## orthorhombic intermetallic SrIrIn$_2$ (001) (No. 63), 4.0 Å film
r²SCAN+SOC results
DOS near E$_F$ (about ±0.2 eV): 0.756 states/eV per atom

## Mn2Hf2ZrS8 (C2)
GAM results
volume per atom: 22.5 Å³/atom

## CaGeO3 perovskite (Pnma), (001) surface, 7.9 Å film
DFT-LDA results
E$_{vac}$ − E$_{VBM}$: 6.44 eV

## tetragonal intermetallic AgCu (No. 99), Ag-site Li (LiAg) (site 2 of 5), 1 in 20
SOGGA results
substitutional energy: -0.35 eV

## RbCaBrI2 (P21/m), (010) surface, 9.2 Å film
HISS results
computed E$_g$ (direct): 4.971 eV

## M-NbYO$_4$, O-site H (HO) (4-fold site), 1 in 16
DFT (PBEsol) results
net magnetic moment of the simulation cell (spin only): 0.999 μ_B
largest on-site spin moment: 0.451 μ_B

## tetragonal CaRu$_2$As$_2$ (calcium ruthenium arsenide) (No. 139), (100) surface plane, 4.2 Å film
DFT (PBEsol) results
workfunction: 4.32 eV

## tetragonal intermetallic Zr$_2$PtGa$_2$ (100) (No. 127), 9.7 Å film
DFT (PBEsol) results
computed bandgap: 0.00 eV